Simulation summary

According to DD-RSH-CAM, lanthanum substituting for boron in cubic BAs has a shortest La–As separation, defect charge +1 of 2.59 Å, an off-center displacement of La (charge state +1) of 0.92 Å, a shortest La–As separation, defect charge 0 of 2.66 Å and an off-center displacement of La (charge state 0) of 0.93 Å.
According to r²SCAN+rVV10, lanthanum substituting for indium in In3AlAs4 (P-43m) (an ordered alloy) has a shortest La–As separation, defect charge 0 of 2.88 Å and an off-center displacement of La (charge state 0) of 0.08 Å.
According to r2SCAN, lanthanum substituting for aluminum in zinc-blende AlAs (F-43m) has a shortest La–As separation, defect charge +1 of 2.75 Å, an off-center displacement of La (charge state +1) of 0.95 Å, a shortest La–As separation, defect charge 0 of 2.77 Å and an off-center displacement of La (charge state 0) of 0.94 Å.